Calculated properties

Formula & Space group & Case & Functional & Bulk modulus [GPa] \\
\hline
Y4HfGe3O14 & R-3m & - & SevenNet-0+D3(BJ) (machine-learned potential) & 190 \\
CaSiS3 & Pm-3m & - & MACE-MPA-0 (machine-learned potential) & 69 \\
MoAg4 & I4/m & - & MACE-MPA-0 (machine-learned potential) & 101 \\
Ga2AlN3 & C222 & - & PET-OMat-S (machine-learned potential) & 175 \\
In2Ga5N7 & R3m & - & MACE-MPA-0 (machine-learned potential) & 137 \\
CaPb2Te3 & Immm & lattice parameters set to CaSn2Te3 values & MACE-MPA-0 (machine-learned potential) & 45 \\
ScCo2Ga2 & I4/mmm & - & PET-OMat-S (machine-learned potential) & 118 \\
CuCoS2 & P63/mmc & - & MACE-MPA-0 (machine-learned potential) & 81 \\
C7H8N4Te & P21 & - & rVV10 & 8 \\
Mg3SnPb2As3Sb3 & Cm & - & PBEsol & 37 \\
ScCo2Ga4 & R-3m & - & PBEsol & 131 \\
TaCo5Zn4 & P4/mmm & lattice parameters set to TaPd5Zn4 values & r²SCAN & 65 \\
Ca3Hg2As4 & C2/m & lattice parameters set to Ca3Zn2As4 values & r²SCAN & 71 \\
Sr2Se3 & P-1 & - & r²SCAN & 42 \\
SrRu2O6 & P-31m & - & r²SCAN & 104 \\
C17H10N5O8S4 & P-1 & - & rVV10 & 17 \\